DFT results

Task: estimate the PET-OMat-S (machine-learned potential) result for RuCo3Ni3 (space group R3m) (ε_biax = +2.25% in the (0001) plane).
Answer: energy relative to the unstrained cell 14.91 meV/atom and mean in-plane stress, positive in tension 8.915 GPa

Q: What does PBEsol give for ordered In0.25Ga0.5Al0.25P (space group P-42m)?
A: The bulk modulus is 80 GPa.

Q: What does PBEsol give for chalcopyrite cadmium silicon arsenide?
A: The median energy of the optical transitions is 3.241 eV.

Task: estimate the r2SCAN+SOC result for LuIrAl (space group P-62m).
Answer: volume 18.2 Å³ per atom

Task: estimate the r2SCAN result for Au5Zn (space group P-62m) (uniaxially strained by -1.5% along [0001]).
Answer: mean transverse strain 0.702 %

Task: estimate the r2SCAN result for BaIrO2 (space group Cmcm).
Answer: lattice constant a 5.687 Å, lattice constant b 9.409 Å, lattice constant c 5.156 Å, density 8.703 g/cm³, mean distance to the nearest neighbour 2.205 Å and shortest distance from O to its first shell of neighbours 2.029 Å

Task: estimate the r2SCAN result for TaTiW2Co8 (space group P3m1).
Answer: bulk modulus 280 GPa

Q: What does r2SCAN give for AlB4P3As2 (space group R3m)?
A: The mean electron effective mass is 0.32 electron masses.

Q: What does PBEsol give for WFeRu6 (space group P4/mmm) (remark: not the ground state)?
A: The density is 13.13 g/cm³, the mean distance to the nearest neighbour is 2.615 Å, the lattice constant a is 5.333 Å, the lattice constant c is 3.763 Å and the mean distance from the Ru site to its 12 nearest neighbours is 2.665 Å.

Task: estimate the r2SCAN result for BaMoS3 (space group Pm-3m).
Answer: density 4.964 g/cm³, mean distance to the nearest neighbour 2.596 Å, lattice constant a 4.794 Å and mean distance from the S site to its 2 nearest neighbours 2.397 Å

Q: What does PET-MAD-S 1.6 (machine-learned potential) give for ordered SrHf0.5Zr0.5Sb2 (space group P2/m)?
A: The lowest optical phonon at the zone centre (negative if imaginary) is 21.85 cm⁻¹.

Q: What does BEEF-vdW give for YPtAlGe (space group Cmcm) (-4.5% biaxial strain in the (001) plane)?
A: The density of states within about 0.2 eV of the Fermi level is 0.424 states/eV per atom, the energy relative to the unstrained cell is 43.40 meV/atom and the mean in-plane stress, positive in tension is -8.495 GPa.